{"formula": "β-Si3N4(0001) with 6.0 OH and 6.0 NH per nm², after replacing 2.0 OH per nm² by F", "case": "reaction OH(surface) + 1/2 F2(g) → F(surface) + 1/2 O2(g) + 1/2 H2(g), 1.50 nm² cell", "xc": "rev-vdW-DF2//r2SCAN+rVV10", "remark": "not checked against measurements; the starting surface has a lower form", "avg. reaction energy, zero to current coverage [eV]": -0.64}